{"compound": "isolated copper adatom at an A step on Cu(111)", "method": "transition-state theory on PBEsol with r2SCAN+rVV10's prefactor", "remark": "the same calculation in r2SCAN+rVV10 missed its lab check on barriers; the prefactor is assumed, and may be tenfold off", "per-path rate constant for interlayer exchange down the step at 25 °C [s⁻¹]": 78000, "per-path rate constant for interlayer exchange down the step at 100 °C [s⁻¹]": 2.4e+06, "per-path rate constant for interlayer exchange down the step at 250 °C [s⁻¹]": 1.2e+08, "per-path rate constant for interlayer exchange down the step at 400 °C [s⁻¹]": 1e+09}